Calculated properties

- S3 Se1 Zn4 (No. 215), interstitial hydrogen atom, alloy with an ordered atomic arrangement: HSE06 distance from the H atom to its nearest neighbour, S (charge +1) 1.32 Å